Crystal & Symmetry & Case & Theory & Result \\
\hline
Cl$_{4}$SSe$_{3}$Y$_{4}$ & Fmm2 & +0.75% [100]/[001] shear strain & PET-MAD-S 1.6+D3(BJ) (machine-learned potential) & energy relative to the unstrained structure 0.028 meV per atom; shear stress τ 0.048 GPa \\
Rb2SeCl4IBr & I4mm & +0.75% shear strain between [100] and [001] & DFT-PBEsol & energy relative to the unstrained structure 0.042 meV per atom; shear stress τ 0.061 GPa \\
GeSi$_{3}$ & P$\bar{4}$m2 & (001) plane strained biaxially by +1.5%, remaining dimensions unchanged & WC & energy relative to the unstrained structure 5.751 meV per atom; mean in-plane normal stress in the tension-positive convention 2.898 GPa \\
AgCl$_{6}$IrK$_{2}$ & P$\bar{3}$m1 & uniaxial [1$\bar{1}$00] strain of +1%, laterally clamped & Hartree-Fock & energy relative to the unstrained structure 0.148 meV per atom; tension-positive uniaxial stress 0.151 GPa \\
PRuSe & P2$_{1}$/c & +0.75% isotropic strain within the (001) plane & BLYP & energy relative to the unstrained structure 1.955 meV per atom; mean in-plane normal stress in the tension-positive convention 2.249 GPa \\
OS$_{3}$Si$_{2}$ & C2 & +1% isotropic strain within the (010) plane & DFT-PBEsol & energy relative to the unstrained structure 1.027 meV per atom; mean in-plane normal stress in the tension-positive convention 0.803 GPa \\
PbSi5 & C2/m & -1.2% biaxial strain in the (001) plane & DFT-PBEsol & energy relative to the unstrained structure 2.952 meV per atom; mean in-plane normal stress in the tension-positive convention -1.748 GPa \\
ClCs$_{5}$F$_{4}$ & C2/m & +3.38% [100]/[010] shear strain & PET-MAD-S 1.6 (machine-learned potential) & energy relative to the unstrained structure 1.709 meV per atom; shear stress τ 0.532 GPa \\